DFT results

ZrMgSb (I4/mmm, tetragonal), (001) surface plane, 22.1 Å thick; r2SCAN meta-GGA; surface energy σ 0.6 J/m2
ordered Hg0.5Zn0.5Se0.5Te0.5 (P3m1, trigonal), (11-20) surface plane, 4.3 Å thick; r2SCAN meta-GGA; surface energy σ 0.1 J/m2
Ga2In2BAs5 (R3m, rhombohedral), (11-20) surface plane, 8.0 Å thick; HSE06 hybrid DFT (remark: doubtful: it includes the strain energy of another functional's geometry); surface energy σ 0.4 J/m2
Al3PdSc3Si2 (P-62m, hexagonal), (10-10) surface plane, 11.4 Å thick; r2SCAN meta-GGA; surface energy σ 1.4 J/m2